| Formula | Space group | Method | Result |
|---|---|---|---|
| RbICl4 | I4/mcm | r2SCAN+rVV10 | electrons per atom (filled shells, Rb 4p) 6.0; band centre from the valence band top (filled shells, Rb 4p) -8.66 eV; electrons per atom (filled shells, I 5p) 3.9; electrons per atom (filled shells, Cl 3p) 5.5; band centre from the valence band top (filled shells, Cl 3p) -1.59 eV |
| IrRhAgO6 | P-31c | r2SCAN meta-GGA | electrons per atom (filled shells, Ag 4d) 9.5; band centre from the Fermi level (filled shells, Ag 4d) -2.89 eV; electrons per atom (filled shells, Rh 4d) 6.9; band centre from the Fermi level (filled shells, Rh 4d) -3.63 eV; electrons per atom (filled shells, Ir 5d) 6.2; band centre from the Fermi level (filled shells, Ir 5d) -4.88 eV |
| MnLaN3 | P-1 | r2SCAN meta-GGA | electrons per atom (filled shells, La 5d) 1.5; band centre from the valence band top (filled shells, La 5d) -3.30 eV; electrons per atom (filled shells, La 4f) 0.2; band centre from the valence band top (filled shells, La 4f) -1.99 eV; electrons per atom (filled shells, Mn 3d) 5.4; band centre from the valence band top (filled shells, Mn 3d) -2.50 eV |
| Zn2O5S | C2/m | r2SCAN meta-GGA | electrons per atom (filled shells, Zn 3d) 9.9; band centre from the valence band top (filled shells, Zn 3d) -4.24 eV; electrons per atom (filled shells, S 3p) 1.2; band centre from the valence band top (filled shells, S 3p) -6.72 eV; electrons per atom (filled shells, O 2p) 5.1; band centre from the valence band top (filled shells, O 2p) -3.29 eV |
| V6GeSb | Pm-3 | r2SCAN meta-GGA | electrons per atom (filled shells, V 3d) 4.1; band centre from the Fermi level (filled shells, V 3d) -1.38 eV; electrons per atom (filled shells, Ge 4s) 1.3; band centre from the Fermi level (filled shells, Ge 4s) -9.47 eV; electrons per atom (filled shells, Ge 4p) 3.3; band centre from the Fermi level (filled shells, Ge 4p) -3.41 eV |
| K3CuSn4 | Pmmn | r2SCAN meta-GGA | electrons per atom (filled shells, Sn 5p) 2.9; band centre from the valence band top (filled shells, Sn 5p) -1.66 eV |
| ZnPt3Zr2 | P4mm | r2SCAN meta-GGA | electrons per atom (filled shells, Zr 4d) 3.1; band centre from the Fermi level (filled shells, Zr 4d) -3.14 eV; electrons per atom (filled shells, Pt 5d) 9.0; band centre from the Fermi level (filled shells, Pt 5d) -3.63 eV; electrons per atom (filled shells, Zn 3d) 9.9; band centre from the Fermi level (filled shells, Zn 3d) -7.70 eV |
| ZnNi2Sr2 | C2/c | r2SCAN meta-GGA | electrons per atom (filled shells, Ni 3d) 9.1; band centre from the Fermi level (filled shells, Ni 3d) -1.38 eV; electrons per atom (filled shells, Zn 3d) 10; band centre from the Fermi level (filled shells, Zn 3d) -7.21 eV |